Calculated properties

a free-standing (111) film of 8 cation layers cut from monoclinic (P21/c) HfO2, with 4 H2O taken up on each face per 49 Å² cell
functional: r2SCAN+rVV10
remark: this method missed its lab check
E_surf (mean of both faces, relative to the crystal and free H2O at 0 K): -0.16 J m⁻²
[E(slab + n H₂O) − E(bare slab) − n E(H₂O)]/n: -1.430 eV

m-ZrO₂ (-101) slab in vacuum (P21/c, 8 cation layers), 2×1 surface cell, no adsorbates
functional: PBEsol on r2SCAN+rVV10 geometries
remark: not checked against measurements
E_surf (mean of both faces): 1.34 J m⁻²
relative energy with the bulk monoclinic (P21/c) phase set to zero: 370.2 meV per cation
magnitude of the vacuum-level step across the film: 0.00 eV

unsupported (110) nanosheet comprising 4 cationic layers of t-Hf₀.₅Zr₀.₅O₂ (P42/nmc), indexed on a 3.6 × 3.6 × 5.2 Å cell, Hf and Zr in alternate planes, in-plane lattice relaxed, with areas as cut, bare, held to its symmetry
functional: PBEsol on r2SCAN+rVV10 geometries
remark: not checked against measurements; keeps its phase only while its symmetry is held
E_surf (mean of both faces): 1.97 J m⁻²
relative energy with the bulk monoclinic (P21/c) phase set to zero: 913.7 meV per cation
magnitude of the vacuum-level step across the film: 0.00 eV

free-standing GeO₂ in the rutile structure (P42/mnm, (101) slab, thickness = 3 cation layers), clean slab
functional: r2SCAN+rVV10
remark: not checked against measurements; it may have no barrier to the lower form; only metastable
E_surf (mean of both faces): 2.07 J m⁻²
total energy referenced to the bulk rutile structure (space group P42/mnm): 999.2 meV per cation
energy relative to the most stable structure found for this film: 100 meV per cation
magnitude of the vacuum-level step across the film: 0.00 eV

a free-standing (0001) film of 8 cation layers cut from α (corundum, R-3c) Al2O3, indexed on a 4.8 × 4.8 × 13.0 Å cell, with 1 HF taken up on each face per 20 Å² cell
functional: PBEsol on r2SCAN+rVV10 geometries
remark: not checked against measurements
E_surf (mean of both faces, relative to the crystal and free HF at 0 K): 0.21 J m⁻²
ΔE vs. bulk α phase (R-3c) + free HF at 0 K: 31.6 meV per cation
[E(slab + n HF) − E(bare slab) − n E(HF)]/n: -2.007 eV